DFT results

[PBEsol] SnLa₂TiO₆ (R3̄) (remark: doubtful): hole mass (harmonic mean over directions) = 0.666 m_e
[PBE+D3(BJ)] InGa₅Se₄S₂ (Cm): hole mass (harmonic mean over directions) = 0.252 m_e
[PBE] Sr₂HfSnO₆ (Fm3̄m) (remark: doubtful): hole mass (harmonic mean over directions) = 1.226 m_e
[PBE] Pb₂SiN₂Cl₂ (C2/m): hole mass (harmonic mean over directions) = 1.326 m_e
[PBE+D3(BJ)] PbSb₂Nb₂O₉ (I4/mmm): hole mass (harmonic mean over directions) = 0.770 m_e
[PBE] WMo3S8 (P-6m2): hole mass (harmonic mean over directions) = 0.787 m_e
[PBEsol] Lu₄Ti₃O₁₂ (R3̄): hole mass (harmonic mean over directions) = 0.874 m_e
[PBEsol] Ge3TiO8 (Immm): hole mass (harmonic mean over directions) = 1.454 m_e